DFT results

Crystal & Space group & Case & lab value & Theory & Calculated band gap [eV] \\
\hline
TiSnPtSe$_{6}$ & Cm, monoclinic & isolated sheet, 3-layer-thick film & - & PBE & 0.5 \\
cinnabar CdTe(10$\bar{1}$0) slab & P3$_{1}$21, trigonal & d$_{slab}$ = 5.2 Å & bulk CdTe (phase not stated): band gap = 1.44 eV (298 K, one of two polymorphs) & PBEsol & 0.6 \\
β-InGaO$_{3}$ & - & - & band gap = 3.3 eV (β-Ga2O3 type, approximate) & LDA & 1.6 \\
GaAlN2 & R3m & (11-20) surface, 6.3 Å film & - & HSE06@PBE & 3.3 \\